The etch reaction GaF3(s) + 3 HNMe2(g) → Ga(NMe2)3(g) + 3 HF(g) of GaF3 (bulk) (R-3c) was studied in rev-vdW-DF2//r2SCAN+rVV10 (remark: only r2SCAN+rVV10 has a lab check's verdict), where its energy of the overall reaction per atom removed equals 3.59 eV. Within r2SCAN, Al-doped Σ11 (332)[1-10] symmetric tilt grain boundary in fcc Cu (solute on the Cu site 0.7 Å away from the interface plane, boundary area of 1.20 nm² per solute atom) (remark: this method missed its lab check) is found to have a dopant or impurity segregation energy, bulk Cu substitutional site as zero (negative if trapped) of -0.03 eV. Within r2SCAN+rVV10, a wurtzite-structured Al0.67Sc0.33N(0001) thin film with zirconium (0001) top and bottom electrodes shorted together (8 cation planes thick, ordered alloy with zigzag chains of the rarer cation, hcp Zr strained to fit the film, single domain, planes counted from the interface that the polarization points away from) (remark: not checked against measurements; an interface reacted) is found to have an average atoms-in-molecules (AIM) charge per cation in cation layer 1 of 1.45 e, an average atoms-in-molecules (AIM) charge per cation in cation layer 2 of 2.21 e, an average atoms-in-molecules (AIM) charge per cation in cation layer 3 of 2.23 e, an average atoms-in-molecules (AIM) charge per cation in cation layer 4 of 2.23 e, an average atoms-in-molecules (AIM) charge per cation in cation layer 5 of 2.23 e and an average atoms-in-molecules (AIM) charge per cation in cation layer 6 of 2.23 e. Within RPBE//rev-vdW-DF2, the reaction CH3CHO* → CH3CO* + H* on Al/Rh-terminated RhAl(110) (remark: not checked against measurements) is found to have a ΔE_rxn (species adsorbed separately) of -0.58 eV. Within r2SCAN, an O atom (bonded to 1 In, 1 Ga and 1 Zn; 2.83 Å from the defect) at an O vacancy holding one H (charge -1; as H on metal; the missing O was bonded to 3 Ga; nearest metals Ga at 1.4 Å, In at 2.1 Å, Zn at 2.4 Å, Ga at 3.3 Å and Ga at 3.4 Å) in amorphous In-Ga-Zn oxide (In:Ga:Zn = 1:3:2) (remark: not checked against measurements; a learned potential made the glass; metals trap two of the electrons, and in HSE06 such forms are almost never as stable as charge +1; without the cell's charged background, about 0.2 eV higher per unit of positive charge; with the core hole its sign may differ) is found to have an initial-state O 1s core-level shift (CLS) from the mean O binding energy in the defect-free film of -0.37 eV and a change in the atom's initial-state O 1s binding energy on introducing the defect of -0.20 eV. Within transition-state theory on HSE06-D3(BJ)//r2SCAN+rVV10, tetrakis(dimethylamido)zirconium adsorbed on a full inhibitor layer of (dimethylamino)trimethylsilane (bound by SiMe3(NMe2) + H* → SiC3H9* + C2H7N; 3.0 per nm²) on hydroxylated m-ZrO2(-111) with 4.5 bridging OH/nm² (1.33 nm² slab cell, gas phase at 10 Pa) (remark: not checked against measurements; with estimated vibrations) is found to have a log10(equilibrium coverage) of the molecularly adsorbed species at 250 °C, as a fraction of sites and with reactions neglected of -8.2. Within RPBE on r2SCAN+rVV10 geometries, tetragonal (P4mm) BaTiO3(001) sandwiched between short-circuited Al(001) electrodes (17 cation planes thick, ending in BaO, fcc Al strained to fit the film, abrupt single-domain model) (remark: the same calculation in r2SCAN+rVV10 missed its lab check; an electrode reconstructed; sensitive to spin; carriers spilled into the film in r2SCAN+rVV10, so barriers and fields reflect a pinned band edge, not the interface; rough, as the potential in the film isn't linear; includes any change in the interface's bonding) is found to have a change in electron Schottky barrier height on polarization reversal (P away from minus toward the electrode) of 0.02 eV. Within PBEsol, an isolated Si adatom on C40-phase VSi2(11-20) with mixed Si/V termination (lowest-energy termination, no surface reconstruction) (remark: not checked against measurements; this ideal face wouldn't be stable in equilibrium) is found to have an E_f,eff (300 °C, stoichiometric bulk reference) of -0.19 eV. H interstitial in low-density amorphous InGaZnO4 (5.53 g/cm³) (charge state -1, OH group bound to Ga (1.94 Å) and Zn (1.98 Å) through O, H···O distance to the next O 1.62 Å) was studied in r2SCAN (remark: a learned potential made the glass; this method's wavenumbers just missed their lab check), where its ω(O-H), harmonic stretch equals 3016 cm^-1, its O–H bond distance equals 1.000 Å and its H Bader charge equals 0.61 e. diffusion of the Ge interstitial or interstitialcy along the Σ7 (321)[-111] symmetric tilt grain boundary in diamond-cubic Si (q = 0 e) was studied in HSE06 (remark: not checked against measurements), where its ΔEm ([-111]) equals 2.05 eV, its ΔEm ([1-45]) equals 2.05 eV, its minimum migration barrier over directions, relative to the bulk value equals 1.36 eV and its migration barrier in the easiest direction minus the bulk's, plus the segregation energy equals -1.33 eV. The etch reaction LiF(s) + HNMe2(g) → Li(NMe2)(g) + HF(g) of LiF (bulk) (Fm-3m) was studied in rev-vdW-DF2//r2SCAN+rVV10 (remark: only r2SCAN+rVV10 has a lab check's verdict), where its energy of the overall reaction per atom removed equals 4.40 eV. Within rev-vdW-DF2, atomic O adlayer on Si-terminated Mo5Si3(110) (lateral cell area: 1.01 nm²) (remark: not checked against measurements; the surface itself rearranges; at best metastable in rev-vdW-DF2) is found to have an average formation energy per adsorbate with respect to O2 gas, 23.9 adsorbates/nm² of -3.29 eV. A Si dangling bond (backed by two N and one O) (charge -1; 0.2 Å into the amorphous Si3N4 from the interface; nearest its centre are Si at 0.0 Å, O at 1.7 Å and N at 1.7 Å) in a stack of SiO2 on Si3N4 was studied in PBEsol on HSE06 geometries (remark: atoms' shifts narrowly missed their lab check; one small model of the interface), where its defect-induced Si 2p XPS binding energy shift in the initial-state approximation for the one atom of the higher-valued of 2 types located 3.3 Å from the center of the defect equals -0.78 eV, its defect-induced Si 2p XPS binding energy shift in the initial-state approximation, averaged over 2 atoms located 3.4 Å from the center of the defect equals -0.26 eV, its O 1s ΔBE due to the defect (initial state, single atom, r = 3.5 Å from the defect centre) equals -0.32 eV and its O 1s ΔBE due to the defect (initial state, single atom, r = 3.6 Å from the defect centre) equals -0.28 eV. wurtzite Al0.83Sc0.17N with Y on 2.08% of the cation sites (stress-free, one quasi-random Al39Sc8YN48 cell, uniform polarization reversal through the layered hexagonal structure) was studied in r2SCAN+rVV10, where its cell volume per cation at the saddle point equals 21.07 Å3, its c/a ratio in the transition-state geometry equals 1.291 and its calculated Eg (at the transition state) equals 2.6 eV. An O atom (bonded to 1 Ga and 2 Zn at 1.83 to 1.96 Å) in amorphous Ga-Zn mixed oxide with a molar Ga-to-Zn ratio of 1:1 (undefected host, quenched structure no. 2) was studied in r2SCAN (remark: such values missed their lab check; a learned potential made the glass), where its nuclear quadrupole coupling constant C_Q of ¹⁷O equals 5.49 MHz and its quadrupolar asymmetry parameter ηQ equals 0.54. Within rev-vdW-DF2, solid C8H12Si (SMILES C=C[Si](C=C)(C=C)C=C) (molecular crystal, orthorhombic, Pbca, Z = 8) (remark: this method missed its lab check on differences between like compounds; this functional's sublimation energies depend on the pseudopotentials) is found to have a static sublimation energy without vibrational contributions of 68.9 kJ/mol, a heat of sublimation at 298 K of 64.3 kJ/mol, a cohesive energy of the crystal relative to unrelaxed molecules of 70.9 kJ/mol and a molecular relaxation energy (gas-phase minimum minus isolated molecule at its crystal geometry) of -2.0 kJ/mol. Within binary-encounter-Bethe (BEB) theory on Hartree-Fock orbitals with an ωB97M-V threshold, gaseous Ru(acac) (name: (acetylacetonato)ruthenium) (remark: not checked against measurements; Hartree-Fock's electronic state may differ from DFT's; a ground state's spin is unsure) is found to have a total electron impact ionisation cross-section at 50 eV of 19.4 Å², a total electron impact ionisation cross-section at 70 eV of 20.7 Å², a total electron impact ionisation cross-section at 100 eV of 20.5 Å², a total electron impact ionisation cross-section at 200 eV of 16.8 Å², a total electron impact ionisation cross-section at 500 eV of 10.1 Å² and a total electron impact ionisation cross-section at 1000 eV of 6.19 Å². Within PBEsol, N atoms dispersed at random in the lattice interstices of cubic CoSi (P213, no. 198) (c = 12.0/100 per lattice site) (remark: not fully relaxed) is found to have a calculated density of 6.37 g/cm³ and a ΔV/V0 vs. the defect-free crystal with equal site count (uncertainty ≥ 0.5 percentage points) of 11.6 %. Within transition-state theory on optB88-vdW//r2SCAN+rVV10, the reaction GaMe3 → C3H8Ga* + H* (by C-H scission; GaMe3 = trimethylgallium) at a full inhibitor layer of (dimethylamino)trimethylsilane (bound by SiMe3(NMe2) → SiC5H14N* + ½ H2; 2.0 per nm²) on bare Mo(110) (1.54 nm² cell, gas at 10 Pa) (remark: not checked against measurements; from a constrained structure, not a true saddle; other bonds change too; the inhibitors move aside, over an unknown barrier; the top may be a constrained point on the way into the layer; with estimated vibrations) is found to have a common logarithm of the net per-site reaction rate in s⁻¹ at 150 °C, competition from other reactions ignored of -5.5, a common logarithm of the net per-site reaction rate in s⁻¹ at 250 °C, competition from other reactions ignored of -4.4 and a common logarithm of the net per-site reaction rate in s⁻¹ at 350 °C, competition from other reactions ignored of -3.7. An Au interstitial defect in sapphire (Al2O3) (spin state with total moment 0 μB for defect charge +3 and 1 μB for defect charge +2, metastable form of the defect at charge +2) was studied in r2SCAN + one-dimensional multiphonon theory with HSE06 coupling (remark: the same atoms are lower as another defect; other routes probably dominate; the repulsion is overstated; such values missed their lab check badly, and real capture can be far faster), where its direct NMP hole capture cross section, 300 K, charge state +2 equals 5.7e-23 cm². An In atom (with a share of the trapped electrons; neighbours O at 2.09, 2.17, 2.31, 2.42 and 2.45 Å; nearest metal In at 3.03 Å; 1.65 Å from the defect) at an O vacancy (charge 0; the missing O was bonded to 2 In and 1 Ga; nearest metals In at 1.5 Å, In at 1.6 Å, Ga at 2.9 Å, Ga at 3.1 Å and In at 3.4 Å) in amorphous phase of In-Ga-Zn-O with 3:1:2 cation stoichiometry was studied in r2SCAN (remark: not checked against measurements; a learned potential made the glass; it may ionize in a larger cell; includes a lasting rearrangement of the glass; with the core hole its sign may differ), where its initial-state In 1s core-level shift (CLS) from the mean In binding energy in the defect-free film equals 0.34 eV and its change in the atom's initial-state In 1s binding energy on introducing the defect equals -0.09 eV. Within ωB97M-V//ωB97X-D3(BJ), the gas-phase reaction CH3C(O)OH + SiCl(OSiH3)3 → HCl + Si(OSiH3)3(OC(O)(CH3)) (second reactant: a molecular model of a chloride; surface modeled: silica) (remark: not checked against measurements) is found to have an enthalpic barrier at 298 K from infinitely separated reactants along the singlet reaction path of 60.5 kJ/mol. Within r2SCAN+rVV10//rev-vdW-DF2, the CHC/ScSi(010) adlayer (Sc/Si-terminated substrate, cell axes c < a < b) (lateral cell area: 1.16 nm²) (remark: not checked against measurements; the surface itself rearranges) is found to have a mean formation energy per adsorbate at 7.7 per nm², against CH4(g) and H2(g) of 3.77 eV. an isolated neutral H–Co atom pair (lowest-energy electronic solution found) was studied in scalar-relativistic r2SCAN, where its energy difference ΔE between the second-lowest and lowest electronic configurations found at a separation of 1.1 Å equals 0.10 eV and its energy difference ΔE between the second-lowest and lowest electronic configurations found at a separation of 1.2 Å equals 0.13 eV. Within HSE06 on r2SCAN geometries, a Ga atom (bonded to 4 O at 1.80 to 1.91 Å) in amorphous In-Ga mixed oxide with a molar In-to-Ga ratio of 3:1 (undefected host, quenched structure no. 2) (remark: such values missed their lab check; a learned potential made the glass) is found to have a ⁷¹Ga quadrupole coupling constant (C_Q) of 14.5 MHz. Within B2GP-PLYP-D3(BJ)//ωB97X-D3(BJ), the gas-phase EI fragmentation MoF5(OH) + e⁻ → [MoF4(OH)]⁺ + F + 2e⁻ (remark: not checked against measurements; a structure keeps a stray imaginary mode) is found to have a reaction threshold energy from thermochemistry at 0 K of 12.98 eV. Within ωB97M-V/C-PCM//B3LYP-D4, the Si(CH3)2(OH)-OSi(OH)3 + H2O reaction (aqueous, H3PO4-assisted, Si-O cleavage, low-k OSG cluster model) (explicit solvation by 3 further H2O, 1 mol dm⁻³ etchant, by an associative mechanism) (remark: this method missed its lab check; the change with temperature is unreliable) is found to have a log10 of the Eyring rate constant per bond (s⁻¹) at 80 °C and 1 M etchant of -4.1 and a log10 of the Eyring rate constant per bond (s⁻¹) at 160 °C and 1 M etchant of -3.0. the gas-phase dissociation SiCpCl2⁺ → SiCpCl⁺ + Cl was studied in ωB97M-V//ωB97X-D3(BJ) (remark: not checked against measurements), where its ΔE of dissociation at 0 K equals 4.16 eV. gaseous RuCl(NH2)⁺ (quartet, cation of: amidochlororuthenium) was studied in r2SCAN-D4//ωB97X-D3(BJ) (remark: the doublet is spin-contaminated, so the true gap may differ much), where its electronic energy of the doublet relative to the quartet equals 0.38 eV. The reaction C6H13S* + H2O → HexSH + OH* at a full inhibitor layer of hexanethiol (bound by HexSH → C6H13S* + ½ H2; 5.7 per nm²) on clean Ru(0001) surface (slab cell with a surface area of 1.57 nm²) was studied in optB88-vdW//r2SCAN+rVV10 (remark: r2SCAN+rVV10 missed its lab check on layers' densities and losses), where its E(adsorbed products) − E(separated reactants) equals 0.77 eV, its reaction energy including product desorption, relative to the separated reactants equals 2.72 eV, its E(separated products) − E(separated reactants), with the surface annealed equals 2.42 eV and its by-product desorption energy equals 1.94 eV. Ge-H bond scission by HF in GeH(GeH3)F-H (a Ge model cluster) in water (explicit solvation by 3 further H2O, 1 mol dm⁻³ etchant, by an associative mechanism) was studied in PBE0-D3(BJ)/SMD//B3LYP-D4 (remark: this method missed its lab check; ωB97M-V's barriers for Ge and SiGe are far above those from measured etch rates), where its activation free energy at 25 °C (largest rise from the reactants or any earlier minimum) equals 118.8 kJ/mol and its log10 of the Eyring rate constant per bond (s⁻¹) at 25 °C and 1 M etchant equals -8.0. Within LAK on r2SCAN geometries, hydrogen-doped SnO2 (P42/mnm) with [H_O] = 5.7×10²⁰ cm⁻³ (1.04% of that sublattice) (non-SOC calculation, ordered array of neutral impurities, host at its undoped r2SCAN lattice constants) (remark: the same calculation in HSE06 missed its lab check) is found to have a Moss–Burstein shift from rigid-band filling of the pure host to the same electron concentration of 0.990 eV, a rigid-band electron optical effective mass of the undoped host at equal carrier density of 0.350 mₑ and a rigid-band unscreened plasma energy of the pristine host at equal electron density of 1.50 eV.